Calculated properties

At the r2SCAN molecular dynamics level, the O primary knock-on atom (PKA) in HfO2 (monoclinic baddeleyite structure, axes a < b < c, β = 99°, bonded to 3 Hf, 192-atom cell at 0 K, kicked along [0.79 -1 0.68], 33° from pointing at a bonded neighbour, on a line that passes 1.0 Å from the O atom 2.6 Å ahead, one trajectory after a recoil of 29.7 eV) shows a distance of the struck atom from its site (at 314.62 fs) of 4.99 Å and a distance of the struck atom from its site (at 468.37 fs) of 4.92 Å.

At the r2SCAN molecular dynamics level, the N primary knock-on atom (PKA) in AlN (space group P6_3mc) (WZ, 4 bonds to Al, 192-atom cell, 0 K, knock-on ≈3° off [000-1], 3° from head-on with a bonded atom, impact parameter b = 0.1 Å to Al 1.9 Å ahead, E_PKA = 117 eV, single run) shows a distance of the struck atom from its site (at 2.25 fs) of 0.87 Å, a distance of the struck atom from its site (at 3.47 fs) of 1.21 Å, a distance of the struck atom from its site (at 5.23 fs) of 1.28 Å, a distance of the struck atom from its site (at 7.95 fs) of 1.03 Å, a distance of the struck atom from its site (at 11.56 fs) of 0.79 Å and a distance of the struck atom from its site (at 17.52 fs) of 0.67 Å.

At the r2SCAN molecular dynamics level, a recoiling Si atom in Si (space group Fd-3m) (bonded to 4 Si, 144-atom cell at 0 K, kicked along [-0.49 -1 -0.87], 56° from pointing at a bonded neighbour, on a line that passes 1.4 Å from the Si atom 3.6 Å ahead, one trajectory after a recoil of 18.8 eV) shows a distance of the struck atom from its site (at 37.6 fs) of 3.42 Å, a distance of the struck atom from its site (at 55.45 fs) of 4.60 Å, a distance of the struck atom from its site (at 81.89 fs) of 5.50 Å and a distance of the struck atom from its site (at 122.86 fs) of 5.40 Å.